Calculated properties

r2SCAN+rVV10 predicts that Sn4H8N2S2 (C2/c, No. 15) has an effective mass of electrons of 0.67 mₑ.